## HgPbF6 in P4/mmm
DFT (PBE) results
electronic DOS in a window of about ±0.2 eV centered on the Fermi energy: 0.134 states/eV per atom

## AlGe2TaO6 in Fm-3m, at 2 GPa
DFT-LDA results
calculated band gap E_g: 2.00 eV

## InGaAl2N4 in P-6m2, at 8 GPa
PBE+D3(BJ)-ATM results
direction-averaged hole mass m_h (harmonic mean): 0.589 m0

## CdSnS2 in P4mm
DFT-LDA results
average electron speed at the Fermi level: 4.579 10⁵ m/s

## MnCr2O4 in I41md
WC results
remark: doubtful: it includes the strain energy of another functional's geometry
formation energy: -2.01 eV atom⁻¹

## WMoN2 in Pmm2, +1% uniaxial strain along [100]
DFT (PBEsol) results
average electron speed at the Fermi level: 5.384 10⁵ m/s

## SiZr2GeO8 in Pmm2, at 1 GPa
PBE+D3(BJ) results
mean atomic volume: 10.5 Å³/atom

## ScAl3O6 in R3, -1.5% biaxial strain in the (0001) plane
DFT (PBEsol) results
m_e*: 2.41 m0